First-principles data

Calculations on Bi on Si's site next to interstitial N in diamond cubic Si [Fd-3m] (charge +1, spin 1/2, about Cs symmetry) with r²SCAN on HSE06 geometries (remark: sensitive to the k-mesh) yield a N↑ − N↓ summed over all Bi atoms of 0.05 electrons, a N↑ − N↓ summed over all N atoms of 0.03 electrons and a N↑ − N↓ summed over all Si atoms of 0.92 electrons.